First-principles data

[LAK on r2SCAN geometries] InGaZnO₄ (amorphous, low density, 4.75 g/cm³), O atom (bonded to 2 In and 1 Zn; 3.93 Å from the defect) at an O vacancy holding one H (charge -1; as H on metal; the missing O was bonded to 2 In, 1 Ga and 1 Zn; nearest metals Ga at 1.7 Å, Zn at 2.6 Å, In at 2.6 Å, In at 3.0 Å and Zn at 3.4 Å) (remark: such values missed their lab check; a learned potential made the glass; it may ionize in a larger cell; metals trap two of the electrons, and in HSE06 such forms are almost never as stable as charge +1; includes a lasting rearrangement of the glass): quadrupole coupling C_Q of ¹⁷O = 4.14 MHz